When a gain peak (mostly the symmetric N-H stretch of hydrogen-bonded NH2 bonded to Si) in the infrared difference spectrum (after less before, reacting groups only, field normal to the surface, 20 cm-1 line width) of the step N-H* + HfCl4 → N-HfCl3* + HCl on Si₃N₄ (amorphous, surface NH₂: 4.3 nm⁻², surface NH: 4.3 nm⁻²) (cell area 1.2 nm²) is calculated with r2SCAN+rVV10 (remark: such values missed their lab check in r2SCAN+rVV10; one small patch, and a learned potential made the glass; the product may have lower forms), the harmonic wavenumber is 3494 cm⁻¹.
We ran r²SCAN on Cr dissolved interstitially in a-SiCN:H with 39% H (charge state q = +1, lowest-energy site per supercell, averaged over supercells) (remark: this method missed its lab check; the glass is a bond-switching model) and found that its nearest-neighbor distance of Cr is 2.18 Å.